Computed values

Crystal	Case	Theory	Remark	Energy of substitutional Ca relative to the lowest-energy Ca configuration there [eV]	Energy of the Ca_Rh–V_Rh pair relative to the most stable Ca state there [eV]
Ca interface diffusion at the Rh(111) ∥ α-Al2O3(0001) CSL interface (Al-terminated)	3:1 lattice match, 30° rotation, strains of -2.2% and -2.2% in Al2O3	RPBE	the same calculation in r2SCAN missed its lab check; an idealized interface; the cell's two interfaces act on each other across the thin layer	0.14	0.00